Simulation summary

[r2SCAN+rVV10] (100) surface of rock salt (Fm-3m) ZnO, bare, lowest termination found (remark: not checked against measurements): excess surface energy = 1.08 J m-2
[r2SCAN+rVV10] the (100) surface of β (C2/m) Ga2O3, bare, lowest termination found (remark: not checked against measurements): excess surface energy = 0.89 J m-2